{"compound": "rocksalt AsIn", "space_group": "#225", "method": "the RPA on formation and cohesion (on r2SCAN's orbitals)", "RPA cohesive energy [eV/atom]": 2.74, "experimental value": "AsIn (zinc blende, F-43m): cohesive energy 549 kJ/mol"}